DFT results

Within r²SCAN, a N$_{O}$-V$_{O}$ pair in bixbyite O$_{3}$Sc$_{2}$ (charge +1, C1 symmetry) is found to have a bond length N-Sc (the shortest at the defect) of 1.995 Å and a net spin moment of 0 μB.